Calculated properties

| crystal | system | functional | remark | Bader net charge on hydrogen [e] |
|---|---|---|---|---|
| one H atom captured by and sitting in an O vacancy of amorphous InGaZnO4 | two H–Zn bonds (1.67 Å, 1.70 Å), first O neighbour of H at 2.47 Å, defect in the 0 charge state | r²SCAN | a learned potential made the glass | -0.47 |